Within HSE06 hybrid DFT, cation-ordered rock-salt lithium orthoniobate is found to have a computed least direct gap of 5.52 eV.

Ag2ZrTeO6 (space group R-3) was studied in r2SCAN meta-GGA, where its formation energy equals -1.60 eV/atom.